r2SCAN+rVV10 run on SiO₂ in non-crystalline form, one Ne atom, at one cell's lowest site, centred 3.02 Å from the nearest atom of the undisturbed glass, closest contact Ne to O 3.04 Å, at rest (remark: a learned potential made the glass) finished: Bader charge of Ne = -0.01 e, largest displacement of an atom of the glass = 0.02 Å, strain energy of the glass = 0.00 eV